Formula  Case  Theory  Remark  ZPL energy for electron capture by the +2 charge state [eV]  Relaxation energy for electron capture in charge state +2 [eV]  Mean energy of the phonons coupled to electron capture by a center of charge +2 [meV]  Huang–Rhys factor (lower bound) for electron capture in the +2 charge state  Classical electron capture barrier for charge state +2 [eV]  Peak emission energy Eem for electron capture at charge +2 (if radiative) [eV]
magnesia  interstitial copper atom  r2SCAN with HSE06 band edges  further charges may be stable  5.33  1.20  80  14.9  3.57  4.13